DFT results

With HSE06 hybrid DFT, we obtain for Sc2Ru3Sn (space group P-3m1, No. 164) a calculated band gap of 0.00 eV.
Calculations on Zr3HfN2 (space group Amm2, No. 38) (on the lattice of Zr3TiN2) with TPSS yield a calculated band gap of 0.00 eV.
With SG4, we obtain for Mo2TaVC4 (space group R-3m, No. 166) a calculated band gap of 0.00 eV.
With rev-vdW-DF2, we obtain for NiAu3 (space group P4/mmm, No. 123) (-4.5% biaxial strain in the (001) plane, other dimensions held) a calculated band gap of 0.00 eV.
Calculations on CaCdSe2 (space group R-3m) (on the lattice of CaMgSe2) with GGA-PBEsol yield a calculated band gap of 1.76 eV.
Calculations on Mg3Ti4Al (space group P4/mmm, No. 123) with HISS yield a calculated band gap of 0.00 eV.
Calculations on Al2SnSe (space group I-42d, No. 122) (+3% biaxial strain in the (110) plane) with evGW0@r2SCAN yield a calculated band gap of 1.37 eV.
With optB88-vdW, we obtain for Sr2Ca2Pb2P2BiSb (space group Cm, No. 8) a calculated band gap of 0.42 eV.
Calculations on zinc-blende ZnSe (space group F-43m, No. 216) with DSH yield a calculated band gap of 2.84 eV. When it is measured, the band gap is 2.6 eV (cubic).
With HSE06 hybrid DFT, we obtain for FrKI2 (space group R-3m, No. 166) (-1.5% biaxial strain in the (0001) plane) a calculated band gap of 4.59 eV.
Calculations on RbHS (space group Cmcm, No. 63) (-2% biaxial strain in the (001) plane) with HSE06 hybrid DFT yield a calculated band gap of 4.19 eV.
Calculations on CsKAuSb (space group P2_1/m, No. 11) with r2SCAN+D3(BJ)-ATM yield a calculated band gap of 0.93 eV.